PBEsol on HSE06 geometries predicts that a strontium-for-hafnium substitution adjacent to a tantalum-for-hafnium substitution (Sr_Hf–Ta_Hf) in monoclinic HfO2 (charge 0, spin 1/2, about C1 symmetry, nucleus: Ta with 7 O at 1.86 to 2.23 Å, part of the defect, 3.87 Å from the atom with the most spin) (remark: transition-metal guests' couplings missed their lab check; the PAW potential made test molecules' isotropic parts too large; the isotropic part lacks core polarization) has an isotropic hyperfine coupling constant of ¹⁸¹Ta of -0.65 MHz.